Computed values

Q: What does DFT-PBEsol give for Ga2PbS2Se2 [Cccm, #66]?
A: The mh* (harmonic average over directions) is 0.472 mₑ, the arithmetic mean of the Voigt and Reuss shear moduli is 22.42 GPa, the VRH Young's modulus is 56.75 GPa, the Poisson's ratio from the Hill-averaged bulk and shear moduli is 0.266 and the polycrystalline longitudinal sound velocity is 3.550 km s⁻¹.

Task: estimate the DFT-PBEsol result for Na2FrI2Br [Cm, #8] (remark: doubtful).
Answer: mh* (harmonic average over directions) 1.311 mₑ

Task: estimate the AM05 result for AgSr2LiAs2 [P-6m2, #187] (remark: doubtful: the gap is so narrow that the bands may be inverted).
Answer: mh* (harmonic average over directions) 0.059 mₑ

Task: estimate the DFT-PBEsol result for LiCsSe [P4/nmm, #129].
Answer: mh* (harmonic average over directions) 0.920 mₑ, arithmetic mean of the Voigt and Reuss shear moduli 12.94 GPa, VRH Young's modulus 32.10 GPa, single-crystal elastic constant C11 41.16 GPa and single-crystal elastic constant C12 10.27 GPa

Q: What does vdW-DF-cx give for RbKO [F-43m] (remark: doubtful)?
A: The mh* (harmonic average over directions) is 3.056 mₑ.

Task: estimate the DFT (LDA) result for Ba4N2HBr [R-3m, #166].
Answer: mh* (harmonic average over directions) 1.352 mₑ

Task: estimate the TASK result for Ag3Fr2Cl5 [C2/m, #12] (remark: doubtful).
Answer: mh* (harmonic average over directions) 4.743 mₑ

Q: What does hybrid DFT (HSE06) give for VCdCaO4 [Cm, #8] (remark: doubtful)?
A: The mh* (harmonic average over directions) is 2.253 mₑ.

Task: estimate the DFT (r2SCAN) result for Sr2Ca2SiGeO8 [C2] (remark: doubtful).
Answer: mh* (harmonic average over directions) 2.016 mₑ

Q: What does DFT (r2SCAN) give for MgCd3S2Te2 [P3m1]?
A: The mh* (harmonic average over directions) is 0.342 mₑ.

Task: estimate the DFT (r2SCAN) result for InBi2ScO6 [R3, #146].
Answer: mh* (harmonic average over directions) 3.104 mₑ, arithmetic mean of the Voigt and Reuss shear moduli 36.60 GPa, VRH Young's modulus 96.15 GPa, single-crystal elastic constant C11 175.6 GPa, single-crystal elastic constant C12 97.46 GPa and single-crystal elastic constant C13 36.58 GPa

Q: What does optB86b-vdW give for SnAlAuS4 [I-4, #82]?
A: The mh* (harmonic average over directions) is 0.413 mₑ.